First-principles data

- Mn2FeRh4Pb (Pmmn): r2SCAN meta-GGA magnetic moment per atom 1.75 Bohr magnetons per atom
- Ba9Sb2Te6 (P-31m): r2SCAN+rVV10 magnetic moment per atom 0.00 Bohr magnetons per atom